Simulation summary

With DFT (r2SCAN), we obtain for WMoCo8Al2 (P3m1) a total magnetic moment per atom of 1.1 μB per atom. Calculations on C4H16Cl6N2Pt (Immm) (-2.4% uniaxial strain along [100], other dimensions held) with mBEEF (remark: doubtful) yield a conduction-band effective mass of 1.57 m0. Calculations on CrPt₆Au (P4/mmm, tetragonal) ((100)-layered antiferromagnetic order) with DFT (PBEsol) (remark: doubtful) yield a total energy with respect to the ferromagnetically initialized calculation of 17.75 meV per Cr atom. Calculations on Ta3Mo5 (R32) with EAM (force field) yield a VRH shear modulus G of 83.68 GPa, an E_VRH of 221.7 GPa, a stiffness matrix element C11 of 316.9 GPa, a stiffness matrix element C12 of 146.1 GPa, a stiffness matrix element C13 of 170.8 GPa and a stiffness matrix element C33 of 288.3 GPa.